Ag₈Ca₃Sr (R3m); r2SCAN; hyperbolic window width 0.00 eV; mean imaginary part of the interband dielectric function from 800 to 2500 nm 36
C₂₂H₁₆N₂O₈ (P1̄); r2SCAN+rVV10; number of electrons in occupied 2p states per N atom 3.5; VBM-referenced center of mass of the occupied N 2p partial DOS -6.31 eV
In₂ReH₅ (I4mm); r2SCAN + SOC; spin-splitting energy ΔE (VB) 36 meV; spin splitting ΔCB 0.00 meV; conduction-band spin-splitting constant α 0.18 eV Å
MgGeWO₆ (P3̄1c); r2SCAN shifted to the HSE06 gap; n∞ 2.11; high-frequency dielectric constant ε∞ 4.47; refractive index at 589 nm 2.18; double refraction at long wavelengths 0.166; birefringence Δn at 589 nm 0.182; constringence 21